Calculated properties

| Compound | Method | Remark | Result |
|---|---|---|---|
| Pbcn Mo2C(111) on Pnma YCuS2(100) | r2SCAN+rVV10 | this method failed a lab check: work of separation | work of separation 1.86 J/m² |
| junction between NaTaO3 and KNbO3, (001) orientation, at the in-plane lattice constant of KTaO3 | a dielectric-dependent hybrid+SOC | this method failed a lab check: barrier for electrons | electron barrier from the first layer into the second -0.990 eV |